Computed values

According to RPBE on rescaled r²SCAN geometries, an extra Br atom in amorphous Ti42Si8N50 (mean over cells, without zero-point energy) (remark: not checked against measurements; an unconverged hop may be higher; leaves out a cell with no converged saddle; for H in metallic glasses such barriers are mostly above the measured ones; a learned potential made the glass) has an overall activation barrier per atom for permeation from Br₂ in the gas phase of 4.10 eV.